Computed values

Calculations on initially bare Ag(111), after adsorbing 13.9 Br per nm² (0.86 nm² cell) with r2SCAN+rVV10 (remark: a rebuilt layer, which a real surface needn't reach) yield a ⟨q_Bader⟩ before modification, surface Ag sites taking up 1 added Br of 0.01 e, a mean net atomic charge (Bader) after modification, surface Ag with 1 added Br neighbours of 0.11 e, an initial mean bond distance to back-bonded Ag neighbours, intact bonds, for surface Ag that takes up 1 added Br of 2.880 Å and a mean interatomic distance along intact Ag–Ag back bonds in the modified surface, for surface Ag binding 1 added Br of 2.875 Å.